DFT results

According to HSE06, Cs4TeSeO8 (Cmmm) (remark: doubtful: it includes the strain energy of another functional's geometry) has a mixing energy relative to Cs2TeO4 and Cs2SeO4 in the I4/mmm structure of -0.185 meV atom⁻¹.